1. reaction Hf(NH2)Cp2* → Hf(NH2)(Cp)* + (Cp)* on Hf/N-terminated HfN(100): RPBE//rev-vdW-DF2 (remark: the top lies below the separated reactants or products) activation energy (E<sub>a</sub>) relative to the adsorbed reactant state -0.03 eV
2. the reaction MoCp(CO)2(NO)* → MoCp(CO)2* + NO* on Mo(110) precovered with 4.6 NH per nm², 1.75 nm² cell: optB88-vdW//rev-vdW-DF2 (remark: the same calculation in rev-vdW-DF2 missed its lab check on clean surfaces' barriers; an adsorbed state may be short-lived; the saddle has no imaginary mode on a rigid slab; a lower path, on which other bonds change too, may exist) activation energy (E<sub>a</sub>) relative to the adsorbed reactant state 0.79 eV
3. decomposition of surface-bound CF<sub>3</sub>C(O)O to surface-bound CF<sub>2</sub>C(O)O and F on Ir(111) already carrying 7.8 F adatoms per nm², surface cell area 1.03 nm²: RPBE//rev-vdW-DF2 activation energy (E<sub>a</sub>) relative to the adsorbed reactant state 1.67 eV, activation energy of the reverse reaction from the separately adsorbed products 0.25 eV, change in transition-state energy from the clean surface, with both energies relative to the gas -0.07 eV
4. the reaction Al(C2H5)2Cl* → Al(C2H5)2* + Cl* on Al/Cu-terminated θ-CuAl2(101): optB88-vdW//rev-vdW-DF2 (remark: the same calculation in rev-vdW-DF2 missed its lab check; the top lies below the separated reactants or products) activation energy (E<sub>a</sub>) relative to the adsorbed reactant state 0.12 eV, transition-state energy relative to the gas-phase reactant -1.41 eV
5. the reaction CH3CH2I* → CH3CHI* + H* on Ru(0001) precovered with 1.3 dmbd per nm², 1.59 nm² cell, dmbd: 2,3-dimethylbutadiene: rev-vdW-DF2 (remark: this method missed its lab check on clean surfaces' barriers; only an estimate, as no saddle converged; further bonds break past the saddle; the top lies below the separated reactants or products) activation energy (E<sub>a</sub>) relative to the adsorbed reactant state 0.65 eV, activation energy of the reverse reaction from the separately adsorbed products -0.79 eV
6. elementary reaction AlH2(Cp)* → AlH(Cp)* + H* at the Al/Ru-terminated (110) face of RuAl: r2SCAN+rVV10//rev-vdW-DF2 (remark: the same calculation in rev-vdW-DF2 missed its lab check; an adsorbate's ring lies on the surface, and has nearly left its metal; the slab's lower magnetic state isn't used; the top lies below the separated reactants or products) activation energy (E<sub>a</sub>) relative to the adsorbed reactant state 0.03 eV
7. Zn(C<sub>2</sub>H<sub>5</sub>)<sub>2</sub>* → Zn(C<sub>2</sub>H<sub>5</sub>)* + C<sub>2</sub>H<sub>5</sub>* on Rh(111) precovered with 15.9 Zn atoms/nm², surface cell area 1.01 nm²: optB88-vdW//rev-vdW-DF2 (remark: the same calculation in rev-vdW-DF2 missed its lab check on clean surfaces' barriers) activation energy (E<sub>a</sub>) relative to the adsorbed reactant state 0.22 eV, transition-state energy relative to the gas-phase reactant -0.35 eV
8. loss of one H atom from adsorbed CH<sub>3</sub>C(CH)OH to the surface, forming CH<sub>3</sub>C(CH)O* and H*, on Al-terminated NiAl(100): r2SCAN+rVV10//rev-vdW-DF2 (remark: the same calculation in rev-vdW-DF2 missed its lab check) activation energy (E<sub>a</sub>) relative to the adsorbed reactant state 0.31 eV
9. SiH<sub>3</sub>CH<sub>3</sub>* dissociation into SiH<sub>2</sub>CH<sub>3</sub>* and H* on the Si-terminated (112) surface of tetragonal MoSi<sub>2</sub> with 8.1 preadsorbed Cl atoms per nm², surface cell area 1.24 nm²: RPBE//rev-vdW-DF2 (remark: the surface itself rearranges; the layer has a lower arrangement that the search missed; the layer rearranges into a higher form than its reference, and a lower one may exist; may include a further rebuilding of the surface; the reactant is unbound in this method, so this means little) activation energy (E<sub>a</sub>) relative to the adsorbed reactant state 2.37 eV